Bi$_{2}$STe$_{2}$ in R3m
functional: PBE+D3(BJ)
CBM effective mass: 0.14 mₑ

ZrNBr, freestanding sheet, biaxial strain ε$_{∥}$ = +1%
functional: LDA
CBM effective mass: 0.60 mₑ

ZnSiO$_{3}$ in C2/m
functional: GLLB-SC
CBM effective mass: 0.38 mₑ

ordered Na$_{0.5}$Li$_{0.5}$NbO$_{3}$ in R3, (11$\bar{2}$0) plane strained biaxially by +2%
functional: PBEsol
CBM effective mass: 1.04 mₑ

BaNiF$_{4}$ in Cmc2$_{1}$, +1.5% [100] uniaxial strain
functional: LAK
remark: doubtful
CBM effective mass: 1.90 mₑ

ordered AlP$_{0.25}$As$_{0.5}$Sb$_{0.25}$ in Pmm2
functional: LDA
CBM effective mass: 0.26 mₑ

NaScZr$_{2}$O$_{6}$ in P4/mmm
functional: PBE
remark: doubtful
CBM effective mass: 0.79 mₑ

rock-salt AgBr in Fm-3m
functional: r²SCAN
CBM effective mass: 0.22 mₑ
experiment: electron mass = 0.288 m_e (rocksalt, polaron mass, cyclotron resonance)

Y2Al3BN6 in Cm, at 3 GPa
functional: PBE
remark: doubtful
CBM effective mass: 0.51 mₑ

ordered InGa$_{0.5}$Al$_{0.5}$O$_{3}$ in Cm, (001) plane strained biaxially by +2%
functional: LDA
CBM effective mass: 0.20 mₑ

YScTaNbO$_{8}$ in P2
functional: PBEsol
CBM effective mass: 2.13 mₑ

half-Heusler TiCoSb, at 2 GPa
functional: r2SCAN+rVV10
CBM effective mass: 1.96 mₑ